{"compound": "BaAs2", "space_group": "P21/m", "method": "r2SCAN+rVV10", "magnetic moment [μB/atom]": 0.00}
{"compound": "Sc₃Te (scandium telluride)", "space_group": "Cmcm", "method": "PBEsol", "magnetic moment [μB/atom]": 0.00}
{"compound": "NaBi₅Ta₄O₁₈ (sodium bismuth tantalum oxide)", "space_group": "Cm", "method": "r2SCAN+rVV10", "magnetic moment [μB/atom]": 0.00}
{"compound": "Sr3RhZn3", "space_group": "C2/m", "method": "r2SCAN", "magnetic moment [μB/atom]": 0.00}